substitutional Co on the Ru site at the Σ5(310)[001] symmetric tilt grain boundary of CsCl-type RuAl, number of solute atoms per unit GB area = 3.55 nm⁻² by DFT-PBEsol → moment on the Co solute atom 1.40 μB
hcp Ru (11-22)[1-100] symmetrical tilt grain boundary containing Co, dopant on Ru site, 4.23 dopant atoms/nm² by DFT (LDA) (remark: the functionals differ on the solute's moment) → moment on the Co solute atom 0.00 μB